Computed values

first transition state in the aqueous cleavage of the Si-O bond of SiF2-O in the ring SiF2O(SiH2O)3 (a cluster model of SiO2) by HF with H3O⁺, 3 further explicit waters, etchant at 1 mol/L, its parts already together, associative path; at this point: Si-F forms and H transfer / B3LYP-D4/C-PCM / internuclear distance of the scissile Si–O bond to the leaving group: 1.618 angstrom / imaginary frequency magnitude: 176 cm^-1 / bond-forming Si–F distance: 2.193 angstrom / angle between the forming bond and the leaving-group bond: 83 °
a stack of α-In2Se3-type Ga2Se3 (fourfold side down), α-In2Se3-type Ga2Se3 (fourfold side down) and α-In2Se3-type Ga2Se3 (fourfold side up) (bottom to top) in AbBcA BaAcB AcBbA stacking, sites lettered from the bottom, anions in capitals / HSE06 on r²SCAN+rVV10 geometries (remark: not checked against measurements) / difference in mean electrostatic potential at the atomic sites (layer 2 minus layer 1, counted from the bottom): -1253.1 mV / difference in mean electrostatic potential at the atomic sites (layer 3 minus layer 2, counted from the bottom): -4.3 mV
ZnO, C on the Zn site, charge +2, C relaxed off the site, no free-carrier scattering, 1e20 defects/cm³, 300 K, relaxation-time approximation / PBEsol (partly with r²SCAN force constants) + T-matrix and Boltzmann transport (remark: the same calculation in r2SCAN missed its lab check on dopants that give free carriers; the defect's scattering is probably a little low; rough, as an atom is too loosely held to be harmonic) / cut-off frequency below which phonon modes account for 50% of the lattice heat conduction: 2.6 THz / phonon mean free path Λ corresponding to a normalized cumulative thermal conductivity of 50%: 16 nm
amorphous MoO3, OH coverage 4.1 nm⁻² (native MoOx model), HfCl4 adsorbed on a full inhibitor layer of (dimethylamino)trimethylsilane (bound by SiMe3(NMe2) + H* → SiC3H9* + C2H7N; 2.7 per nm²), 1.46 nm² cell / optB88-vdW//r²SCAN+rVV10 (remark: not checked against measurements; one patch of a glass that a learned potential made) / molecular E_ads, negative for exothermic adsorption: -1.04 eV
gas-phase dissociative electron attachment e⁻ + Ta(tBu)Cl4 → TaCl4⁻ + tBu / PBE0-D3(BJ)//ωB97X-D3(BJ) (remark: not checked against measurements; a ground state's spin is unsure) / 0 K thermochemical limit for the reaction: 0.00 eV
the gas-phase dissociation GaH2(OMe) → GaH2 + OCH3 / CCSD(T)//ωB97X-D3(BJ) (remark: not checked against measurements) / BDE at 0 K: 4.13 eV
the reaction Mo(NO)* → Mo* + NO* on Mo(111) / RPBE//rev-vdW-DF2 (remark: only an estimate, as no saddle converged) / activation energy from the adsorbed reactant: 0.34 eV
orthorhombic Ta3N5, Co interstitial / DD-RSH-CAM (remark: this charge state isn't settled) / distance between Co and its nearest neighbor N in the +2 charge state: 2.20 angstrom
wurtzite Al0.67Sc0.33N with Y on 8.33% of the cation sites, stress-free, one quasi-random Al28Sc16Y4N48 cell / PBEsol (remark: the same calculation in r2SCAN+rVV10 missed its lab check) / high-frequency dielectric constant perpendicular to the c axis: 5.68 / ε∞ (E ∥ c): 5.95
(101) face of low cristobalite (SiO2) bearing 4.9 F atoms per nm², etch step (*O)3SiF + HCl(g) → (*O)2SiClF + *OH (HCl breaking the Si-O back bond), 1.63 nm² cell / transition-state theory on RPBE//r²SCAN+rVV10 (remark: r2SCAN+rVV10 missed its lab check on barriers) / log10 of the elementary-step rate per free surface site in s⁻¹ from the gas at p = 1 Torr and T = 25 °C: -25.7 / log10 of the elementary-step rate per free surface site in s⁻¹ from the gas at p = 1 Torr and T = 250 °C: -13.7 / log10 of the elementary-step rate per free surface site in s⁻¹ from the gas at p = 1 Torr and T = 600 °C: -7.2
amorphous multicomponent oxide with In, Ga and Zn cations in a mole ratio of 3:1:2, O atom (bonded to 2 In, 1 Ga and 1 Zn; 3.09 Å from the defect) at interstitial H (charge -1; as H on metal; nearest metals In at 1.7 Å, Zn at 2.4 Å, Zn at 2.4 Å, Zn at 2.5 Å and In at 2.8 Å) / r²SCAN (remark: such values missed their lab check; a learned potential made the glass; usually not the lowest form at this charge) / ¹⁷O quadrupolar coupling constant C_Q: -2.40 MHz / EFG asymmetry parameter η: 0.74
gaseous RuCl2(CO), name: carbonyldichlororuthenium / ωB97M-V//ωB97X-D3(BJ) (remark: the singlet is spin-contaminated, so the true gap may differ much) / singlet energy relative to the triplet (without ZPE): 0.25 eV